First-principles data

- CsK2Au2, (100) surface slab, about 10 Å thick (on the ordered crystal's own axes), with Na for the outermost K: GGA-PBEsol nearest-neighbor distance averaged over all atoms 3.078 angstrom, distance between the outermost atomic planes 7.641 angstrom, substituent–host nearest-neighbor distance in the film 2.958 angstrom
- (100)-oriented Ni2InSn2 surface [Pmmn, no. 59], 6.6 Å film: r²SCAN nearest-neighbor distance averaged over all atoms 2.608 angstrom, film thickness measured between the outermost atomic centers 4.902 angstrom, shortest interatomic distance 2.467 angstrom
- K4NaAt5 [R-3m], (11-20) surface, 10.0 Å film: HSE06 nearest-neighbor distance averaged over all atoms 3.451 angstrom, film thickness measured between the outermost atomic centers 7.960 angstrom, shortest interatomic distance 3.162 angstrom
- (010)-oriented Ti2Ta2Zn surface [Fmmm, no. 69], 8.7 Å film: r²SCAN nearest-neighbor distance averaged over all atoms 2.728 angstrom, film thickness measured between the outermost atomic centers 6.463 angstrom, shortest interatomic distance 2.617 angstrom
- NaLuSe2 [R-3m], (11-20) surface, 6.0 Å film: HSE06 nearest-neighbor distance averaged over all atoms 2.766 angstrom, film thickness measured between the outermost atomic centers 4.189 angstrom, shortest interatomic distance 2.663 angstrom
- (11-20)-oriented InGaPSb surface [P3m1, no. 156], 8.4 Å film: r²SCAN nearest-neighbor distance averaged over all atoms 2.493 angstrom, film thickness measured between the outermost atomic centers 7.602 angstrom, shortest interatomic distance 2.345 angstrom
- TaMoS3Se [Pmc2_1, no. 26], two-dimensional crystal, 2 layers: r2SCAN+D3(BJ) nearest-neighbor distance averaged over all atoms 2.442 angstrom, distance between the outermost atomic planes 9.474 angstrom, average interlayer spacing 6.228 angstrom
- (110)-oriented Zr3Te surface [P4/mmm, no. 123], 10.5 Å film: r²SCAN nearest-neighbor distance averaged over all atoms 3.029 angstrom, film thickness measured between the outermost atomic centers 8.425 angstrom, shortest interatomic distance 2.998 angstrom
- (11-20)-oriented ZrFeSb surface [P6_3mc, no. 186], 10.8 Å film: r²SCAN nearest-neighbor distance averaged over all atoms 2.657 angstrom, film thickness measured between the outermost atomic centers 9.129 angstrom, shortest interatomic distance 2.596 angstrom
- (010)-oriented TaPt2Se3Te3 surface [Cm, no. 8], 7.7 Å film: r²SCAN nearest-neighbor distance averaged over all atoms 2.488 angstrom, film thickness measured between the outermost atomic centers 7.149 angstrom, shortest interatomic distance 2.365 angstrom
- Hf2Pt3Pd, (110) film, about 7 Å thick, with Ni for the outermost Pd: GGA-PBEsol nearest-neighbor distance averaged over all atoms 2.671 angstrom, distance between the outermost atomic planes 4.707 angstrom, substituent–host nearest-neighbor distance in the film 2.573 angstrom
- (001)-oriented LaIr4Ge6 surface [I-42m, no. 121], 4.5 Å film: r²SCAN nearest-neighbor distance averaged over all atoms 2.549 angstrom, film thickness measured between the outermost atomic centers 3.807 angstrom, shortest interatomic distance 2.500 angstrom
- Au3Ag [P-6m2], (11-20) surface, 7.1 Å film: r²SCAN nearest-neighbor distance averaged over all atoms 2.770 angstrom, film thickness measured between the outermost atomic centers 5.715 angstrom, shortest interatomic distance 2.743 angstrom
- Sn2BiSbTe5 [Cm], (010) surface, 6.2 Å film: r²SCAN nearest-neighbor distance averaged over all atoms 2.860 angstrom, film thickness measured between the outermost atomic centers 3.756 angstrom, shortest interatomic distance 2.793 angstrom
- (010)-oriented Hf2ZrRhAu2Al3 surface [Amm2, no. 38], 17.4 Å film: r²SCAN nearest-neighbor distance averaged over all atoms 2.621 angstrom, film thickness measured between the outermost atomic centers 15.94 angstrom, shortest interatomic distance 2.495 angstrom
- LuIrAl [P-62m], (10-10) surface, 17.9 Å film: r²SCAN nearest-neighbor distance averaged over all atoms 2.661 angstrom, film thickness measured between the outermost atomic centers 16.75 angstrom, shortest interatomic distance 2.518 angstrom
- NbW5Mo4 [P4/mmm], (110) surface, 6.7 Å film: r²SCAN nearest-neighbor distance averaged over all atoms 2.674 angstrom, film thickness measured between the outermost atomic centers 4.692 angstrom, shortest interatomic distance 2.643 angstrom
- CrIrAl2 [Fm-3m], (110) surface, 8.5 Å film: GGA-PBEsol nearest-neighbor distance averaged over all atoms 2.554 angstrom, film thickness measured between the outermost atomic centers 6.646 angstrom, shortest interatomic distance 2.502 angstrom
- (001)-oriented MgY4Te5 surface [I4/m, no. 87], 9.1 Å film: r²SCAN nearest-neighbor distance averaged over all atoms 2.943 angstrom, film thickness measured between the outermost atomic centers 6.483 angstrom, shortest interatomic distance 2.841 angstrom
- CdS (cadmium sulfide) [P4_2/mnm, no. 136]: r²SCAN (remark: doubtful) nearest-neighbor distance averaged over all atoms 2.518 angstrom
- (10-10)-oriented YNi2Ge surface [P6_3/mmc, no. 194], 3.5 Å film: r²SCAN nearest-neighbor distance averaged over all atoms 2.397 angstrom, film thickness measured between the outermost atomic centers 2.446 angstrom, shortest interatomic distance 2.388 angstrom
- KCaBiI6 [P312], (11-20) surface, 7.9 Å film: HSE06 nearest-neighbor distance averaged over all atoms 3.012 angstrom, film thickness measured between the outermost atomic centers 7.387 angstrom, shortest interatomic distance 2.899 angstrom
- (100)-oriented KNaGdTaO5 surface [P4/nmm, no. 129], 8.5 Å film: GGA-PBEsol nearest-neighbor distance averaged over all atoms 2.075 angstrom, film thickness measured between the outermost atomic centers 9.614 angstrom, shortest interatomic distance 1.806 angstrom
- (110)-oriented YScIn2N4 surface [P4mm, no. 99], 7.0 Å film: HSE06 nearest-neighbor distance averaged over all atoms 2.246 angstrom, film thickness measured between the outermost atomic centers 4.816 angstrom, shortest interatomic distance 2.174 angstrom